First-principles data

zinc-blende SiGe in F-43m, B on Ge's site next to a vacancy of Si, an ordered alloy, charge -1, spin 1, about C3v symmetry, nucleus: Ge with 3 Si at 2.42 Å, with the most spin, mean of 3 alike by DD-PBE0 on HSE06 geometries (remark: the ground state is unsure; the isotropic part lacks core polarization) => ⁷³Ge Fermi contact hyperfine interaction -98.8 MHz, ⁷³Ge anisotropic hf coupling A_aniso (A∥ = A_iso + 2A_aniso) -6.04 MHz
germanium-I, v_Ge-v_Ge pair, at the measured lattice, charge -3, spin 1/2, about C1 symmetry, nucleus: Ge with 3 Ge at 2.48 to 2.52 Å, 3.29 Å from the atom with the most spin by DFT-HSE06 (remark: probably depends on the cell's size; sensitive to the k-mesh; the isotropic part lacks core polarization) => ⁷³Ge Fermi contact hyperfine interaction -130 MHz, ⁷³Ge anisotropic hf coupling A_aniso (A∥ = A_iso + 2A_aniso) -6.14 MHz
α-quartz germanium oxide, v_O-H_i pair, charge 0, spin 1/2, about C1 symmetry, nucleus: Ge with 3 O at 1.78 to 2.17 Å, 2.78 Å from the atom with the most spin by DFT-HSE06 (remark: this charge is never the stable one; the isotropic part lacks core polarization) => ⁷³Ge Fermi contact hyperfine interaction -623 MHz, ⁷³Ge anisotropic hf coupling A_aniso (A∥ = A_iso + 2A_aniso) -2.81 MHz
α-quartz silicon dioxide in P3221, #154, Ge_Si-N_O pair, charge +1, spin 1, about C1 symmetry, nucleus: Ge with 3 O at 1.70 to 1.71 Å and 1 N at 1.90 Å, part of the defect, 1.9 Å from the atom with the most spin by DD-PBE0 on HSE06 geometries (remark: the isotropic part lacks core polarization) => ⁷³Ge Fermi contact hyperfine interaction 10.4 MHz, ⁷³Ge anisotropic hf coupling A_aniso (A∥ = A_iso + 2A_aniso) 0.47 MHz